MgZrRu4 (#216); PBEsol; electronic density of states near the Fermi level (within about 0.2 eV): 1.147 states/eV per atom
Ta3In (P4/mmm); LDA; atomic volume: 17.9 Å³ per atom
MgZn2S3 (#156); PBEsol; frequency of the lowest Γ-point optical mode (negative values denote imaginary frequencies): 56.58 cm⁻¹; average κL at 300 K: 16.55 W/m·K; κph(300 K) perpendicular to the c axis: 18.23 W/m·K; c-axis lattice thermal conductivity at 300 K: 13.19 W/m·K; average lattice thermal conductivity of the isotopically pure crystal at 300 K: 17.26 W/m·K
FeS (#129), [100] axis strained uniaxially by +2%; rVV10 (remark: without LO-TO splitting); ω_max(Γ): 392 cm⁻¹
Zr6WPt (#139); PBEsol; electronic density of states near the Fermi level (within about 0.2 eV): 1.091 states/eV per atom
Mg3ZnSi2O8 (Cm), +2% uniaxial strain along [001]; rigid-ion Morse (force field) (remark: without LO-TO splitting); ω_max(Γ): 873 cm⁻¹
B4P2AsSb (#38); PBEsol (remark: without LO-TO splitting); ω_max(Γ): 748 cm⁻¹
Br3F (#36); sX-LDA; atomic volume: 26.6 Å³ per atom
Sc2C (#166); MACE-MPA-0 (machine-learned potential); atomic volume: 17.4 Å³ per atom
chalcopyrite CuInS2 (I-42d), +3% biaxial strain in the (001) plane; GW (G0W0@HSE06); calculated band gap: 0.96 eV; vs lab value: unstrained CuInS2 (chalcopyrite, I-42d): band gap = 1.5 eV (298 K)
YSc4GaN6 (#47); LDA; atomic volume: 11.2 Å³ per atom
Ba2ScAsO6 (#225); PET-OMat-S (machine-learned potential); atomic volume: 13.3 Å³ per atom
ordered Hg0.4Zn0.6S0.4Te0.6 (#160); PBEsol; enthalpy of formation: -0.33 eV/atom
GeSi5 (#119), [001] axis strained uniaxially by -2.4%; GLLB-SC; calculated band gap: 0.51 eV
CsMgAuSe2 (P2/c); PBEsol (remark: doubtful: it relaxed to a cell whose proportions differ from the given one's by over 8%); enthalpy of formation: -0.95 eV/atom
TaNiPtZn (#22); r2SCAN; atomic volume: 14.3 Å³ per atom
NaSrAs (#216); PBEsol; G_VRH: 17.59 GPa; Young's modulus (Voigt–Reuss–Hill average): 44.46 GPa; elastic stiffness coefficient c11: 61.19 GPa; elastic stiffness coefficient c12: 16.46 GPa; elastic stiffness coefficient c44: 14.97 GPa
Mg2ZnS3 (Cc); SCAN+rVV10; calculated band gap: 3.52 eV
ordered Hf0.5Zr0.5RuSb (#115), [110] axis strained uniaxially by -1.2%; r2SCAN (remark: without LO-TO splitting); ω_max(Γ): 201 cm⁻¹
Ag2CuSbS4 (#82), with the lattice vectors of Ag2CuAsS4; HSE06; calculated smallest valence-to-conduction band gap at the same k-point: 1.113 eV
KZrPO5 (#15); r2SCAN; ρ: 3.648 g cm⁻³; mean NN distance: 1.772 Å; lattice parameter along the a axis: 7.025 Å; b: 9.203 Å; c-axis lattice parameter: 7.554 Å; ∠(a, c) of the conventional cell: 115.9 °
WMoPtAl9 (P312); MACE-MPA-0 (machine-learned potential); G_VRH: 69.74 GPa; Young's modulus (Voigt–Reuss–Hill average): 181.5 GPa; elastic stiffness coefficient c11: 226.6 GPa; elastic stiffness coefficient c12: 113.3 GPa; elastic stiffness coefficient c13: 99.21 GPa; elastic stiffness coefficient c33: 301.4 GPa
RbBeCl3 (#36), [001] axis strained uniaxially by +2.4%; PET-OMat-S (machine-learned potential); atomic volume: 29.6 Å³ per atom
ordered K0.5Li0.5SnBr3 (#146); LDA; hole effective mass (harmonic mean over directions): 0.709 m_0
GaAl2P2As (#156), biaxially strained by +0.75% in the (0001) plane; M06-SX; calculated smallest valence-to-conduction band gap at the same k-point: 2.549 eV
Cs2LiAlH6 (P-3m1); PET-MAD-S 1.6 (machine-learned potential); atomic volume: 16.3 Å³ per atom
Lu4Au3Li (#123); PBEsol; atomic volume: 21.4 Å³ per atom
ordered In0.6Ga0.4P0.4Sb0.6 (#160), [0001] axis strained uniaxially by -0.5%; SevenNet-l3i5 (machine-learned potential) (remark: without LO-TO splitting); ω_max(Γ): 313 cm⁻¹
YCo2NiB (P4/mmm); HSE06 (remark: doubtful: a missing or small moment may come from starting with too little spin, or none); atomic volume: 12.0 Å³ per atom
InAg4Sn (#12), with the lattice vectors of AuAg4Sn; r2SCAN; electronic density of states near the Fermi level (within about 0.2 eV): 0.285 states/eV per atom
AlPO2S2 (P1); WC; enthalpy of formation: -1.58 eV/atom
V2Zn5Fe (#21); PBEsol+DMFT; maximum dynamically screened moment of a d shell in the paramagnetic state: 1.221 Bohr magnetons; highest instantaneous on-site magnetic moment of the d electrons: 2.367 Bohr magnetons; quasiparticle mass enhancement: 2.399